crystal & space group & case & method & result \\
\hline
Pb$_4$GeCSn$_2$ & P$\bar{4}$m2 & (2,2) superlattice & DFT (PBEsol) & volume 31.0 Å^3/atom \\
InAlO$_3$ & Cm & - & PBE0@PBE & calculated E$_g$ 4.10 eV \\